Calculated properties

Crystal  Space group  Functional  Inverse screening radius [Å⁻¹]
LaCO  C2/m  a fit to the RPA's screening (on r2SCAN's bands)  1.37
HP-bismuth(III) oxide  -  a fit to the RPA's screening (on r2SCAN's bands)  1.31
In6WO12  R-3, No. 148  a fit to the RPA's screening (on r2SCAN's bands)  1.40
ZnInAsTe  Pmn21, No. 31  a fit to the RPA's screening (on r2SCAN's bands)  1.16
AgGaGeSe4  I-4  a fit to the RPA's screening (on r2SCAN's bands)  1.21
S2O5F2  P-421c, No. 114  a fit to the RPA's screening (on r2SCAN's bands)  1.42
As2TeSe2  C2/m  a fit to the RPA's screening (on r2SCAN's bands)  1.18
Cu2Ga2Se3S  C2, No. 5  a fit to the RPA's screening (on r2SCAN's bands)  1.24
strontium arsenate (Sr3(AsO4)2)  R-3m, No. 166  a fit to the RPA's screening (on r2SCAN's bands)  1.43
silver metagermanate (Ag2GeO3)  P212121, No. 19  a fit to the RPA's screening (on r2SCAN's bands)  1.35
MgSi16O32  P2/m, No. 10  a fit to the RPA's screening (on r2SCAN's bands)  1.23
RbHf2(AsO4)3  R-3c, No. 167  a fit to the RPA's screening (on r2SCAN's bands)  1.29